Computed values

[r2SCAN] Si, H–C defect pair (H_i–C_Si), charge 0, C3v symmetry, local vibrational mode: the 4th highest of 4: harmonic wavenumber = 550 cm-1, harmonic wavenumber (D in place of the defect's H) = 541 cm-1, harmonic wavenumber (¹³C in place of ¹²C at the defect's C) = 541 cm-1
[r2SCAN+rVV10] (101)-oriented alpha-cristobalite SiO2 with 4.9 Q3 Si-OH surface sites per nm², band of the antisymmetric deformation of CH3 bonded to C (mixed with the scissor of CH2 bonded to C and N; antisymmetric deformation of CH3 bonded to N; 8 modes per cell) at the reacting site after the step O-H* + Hf(NEtMe)4 → O-Hf(NEtMe)3* + HNEtMe, A_cell = 1.6 nm² (remark: such values missed their lab check in r2SCAN+rVV10; the product may have lower forms): harmonic wavenumber (intensity-weighted mean) = 1479 cm-1, harmonic wavenumber with D in place of H = 1063 cm-1